DFT results

ordered AlAs₀.₅Sb₀.₅ [R3m] was studied in HSE06@PBE, where its computed minimum direct energy gap equals 0.981 eV.
Within PET-MAD-S 1.6 (machine-learned potential), CdP₂Ru [R3m] is found to have an elastic constant C11 of 122.9 GPa, an elastic constant C12 of 112.5 GPa, an elastic constant C13 of 54.47 GPa, an elastic constant C33 of 145.7 GPa and an elastic constant C44 of 1.86 GPa.